Simulation summary

In2Te2Se (space group Cc), electrons / r²SCAN+SOC / Seebeck coefficient (1e+18 cm⁻³ doping, 300 K) -258 uV/K / Seebeck coefficient (1e+19 cm⁻³ doping, 300 K) -100 uV/K / Seebeck coefficient (1e+20 cm⁻³ doping, 300 K) -71 uV/K / Seebeck coefficient (1e+21 cm⁻³ doping, 300 K) -44 uV/K
tetragonal double perovskite GaO₆SbSr₂, electrons as charge carriers / r²SCAN+SOC / Seebeck coefficient (1e+18 cm⁻³ doping, 300 K) -339 uV/K / Seebeck coefficient (1e+19 cm⁻³ doping, 300 K) -156 uV/K / Seebeck coefficient (1e+20 cm⁻³ doping, 300 K) -43 uV/K